Simulation summary

Compound	System	Method	Remark	Result
CH3N(ads) → CH3(ads) + N(ads) on the Mo(321) surface	-	r²SCAN+rVV10//rev-vdW-DF2	the same calculation in rev-vdW-DF2 missed its lab check	activation energy (E_a) relative to the adsorbed reactant state 1.61 eV
the reaction CH4* → CH3* + H* on Al-terminated Al3Ti(110)	-	r²SCAN+rVV10//rev-vdW-DF2	the same calculation in rev-vdW-DF2 missed its lab check	activation energy (E_a) relative to the adsorbed reactant state 1.70 eV; transition-state energy relative to the gas-phase reactant 1.57 eV
elementary step SiI3N(C(CH3)(NCH3))(CH3)* → SiI3* + Me-amd* on the silicon-terminated (111) surface of NiSi2	Me-amd: N,N'-dimethylacetamidinate	rev-vdW-DF2	this method missed its lab check; a lower, chelated state may have been missed; only an estimate, as no saddle converged	activation energy (E_a) relative to the adsorbed reactant state 0.01 eV
the reaction SiCl(CH3)3* → SiCl(CH3)2* + CH3* on Ru(0001)	-	optB88-vdW//rev-vdW-DF2	the same calculation in rev-vdW-DF2 missed its lab check; only an estimate, as no saddle converged; further bonds break past the saddle	activation energy (E_a) relative to the adsorbed reactant state 1.06 eV; transition-state energy relative to the gas-phase reactant 0.28 eV
the reaction Rh(EtCp)(chd)* → Rh(EtCp)* + chd* on Rh(111)	chd: 1,3-cyclohexadiene	RPBE//rev-vdW-DF2	a much lower path may exist; DFT didn't follow the whole path; the reactant is unbound in this method, so this means little	activation energy (E_a) relative to the adsorbed reactant state 2.79 eV
SiCl3N(CH3)2* dissociation to SiCl2N(CH3)2* + Cl* on Si-terminated RhSi(011), a MnP-type structure indexed with b < a < c	-	optB88-vdW//rev-vdW-DF2	the same calculation in rev-vdW-DF2 missed its lab check	activation energy (E_a) relative to the adsorbed reactant state 0.50 eV; transition-state energy relative to the gas-phase reactant -0.61 eV
the reaction Cu(CF3C(O)CC(CF3)O)(vtms)* → Cu(vtms)* + CF3C(O)CC(CF3)O* on Al-terminated θ-CuAl2(001)	vtms: vinyltrimethylsilane, SiC5H12	optB88-vdW//rev-vdW-DF2	the same calculation in rev-vdW-DF2 missed its lab check	activation energy (E_a) relative to the adsorbed reactant state 0.97 eV
SiHI2_ads → SiI2_ads + H_ads on silicon-terminated CoSi2(111)	-	r²SCAN+rVV10//rev-vdW-DF2	the same calculation in rev-vdW-DF2 missed its lab check	activation energy (E_a) relative to the adsorbed reactant state 0.24 eV